compound	space group	method	single-crystal elastic constant C44 [GPa]	VRH Poisson's ratio	longitudinal wave velocity of the polycrystalline aggregate [km s⁻¹]	polycrystalline transverse sound velocity [km s⁻¹]	Debye temperature ΘD from the average sound velocity [K]
TiPtAuCu	No. 119	EAM (force field)	64.83	0.385	4.039	1.746	237.7
MgCdZn2Te4	No. 156	PET-MAD-S 1.6 (machine-learned potential)	13.53	0.316	3.521	1.827	192.9
Fe2Ni5	No. 166	EAM (force field)	55.99	0.318	5.326	2.750	411.2
Li2Cu2TiS4	No. 121	MACE-MPA-0 (machine-learned potential)	15.30	0.272	4.694	2.628	324.5